First-principles data

α-gallium(III) oxide, K atom occupying a Ga lattice site by DFT (r2SCAN) (remark: this charge state isn't settled) => distance from the K atom to its nearest neighbour, O (charge -2) 2.23 Å, displacement of the K atom from the lattice site (charge -2) 0.39 Å
hafnon (hafnium silicate), K atom occupying a Hf lattice site by hybrid DFT (HSE06) (remark: this charge state isn't settled) => distance from the K atom to its nearest neighbour, O (charge +1) 2.25 Å, displacement of the K atom from the lattice site (charge +1) 0.16 Å, distance from the K atom to its nearest neighbour, O (charge -1) 2.28 Å, displacement of the K atom from the lattice site (charge -1) 0.21 Å, distance from the K atom to its nearest neighbour, O (charge -2) 2.32 Å, displacement of the K atom from the lattice site (charge -2) 0.06 Å
ordered Hf₀.₅Zr₀.₅O₂ (space group #2), K atom occupying a Hf lattice site, ordered phase of the alloy by hybrid DFT (HSE06) => distance from the K atom to its nearest neighbour, O (charge +1) 2.33 Å, displacement of the K atom from the lattice site (charge +1) 0.76 Å, distance from the K atom to its nearest neighbour, O (charge -1) 2.31 Å, displacement of the K atom from the lattice site (charge -1) 0.20 Å, distance from the K atom to its nearest neighbour, O (charge -3) 2.31 Å, displacement of the K atom from the lattice site (charge -3) 0.12 Å
cubic scandia, K in an interstitial position by hybrid DFT (HSE06) (remark: this charge state isn't settled) => distance from the K atom to its nearest neighbour, O (charge -1) 2.33 Å
alpha-aluminum oxide, K atom occupying an Al lattice site by hybrid DFT (HSE06) => distance from the K atom to its nearest neighbour, O (charge 0) 2.16 Å, displacement of the K atom from the lattice site (charge 0) 0.55 Å